First-principles data

In experiments on La2SiO5 (P21/c), the optical gap is 4.94 eV (undoped, indirect-allowed Tauc plot, diffuse reflectance). We ran hybrid DFT (HSE06) on X1-La2SiO5 and found that its theoretical direct gap E_g^dir is 6.30 eV and its theoretical E_g (with SOC) is 6.22 eV.
We ran hybrid DFT (HSE06) on C16H10Br12 [P-1, No. 2] and found that its theoretical direct gap E_g^dir is 3.34 eV and its theoretical E_g (with SOC) is 3.33 eV.